First-principles data

C5H4INO [Pna21]; r²SCAN+rVV10; distance to the next valence band: 0.00 eV
Sr2PdPt3Al4 [P-4m2]; r²SCAN; field gradient Vzz (Sr): 1.77 ×10²¹ V/m²; field gradient's asymmetry (Sr): 0.64; quadrupole coupling size (Sr): 13.1 MHz; highest NQR line (Sr): 2.11 MHz; field gradient Vzz (Pd): 11.6 ×10²¹ V/m²; field gradient's asymmetry (Pd): 0.00